Calculated properties

* Cd2OSe (Pnma), (100) surface, 15.0 Å film: r²SCAN calculated bandgap energy 0.31 eV
* Ti3Ni (Cmcm), (001) surface, 8.2 Å film: HSE12s calculated bandgap energy 0.00 eV